Computed values

Calculations on triclinic ordered Ti₀.₅Hf₀.₅Ta₀.₅Nb₀.₅O₄ (No. 2) with HSEsol yield a maximum site-projected spin moment of 0.692 Bohr magnetons.
With LAK, we obtain for a neutral Zr-on-Nb antisite in ZrNbCN (R3m) (28-atom cell, from the pure elements) (remark: doubtful: it includes the strain energy of another functional's geometry) a ΔE_f of -0.9 eV.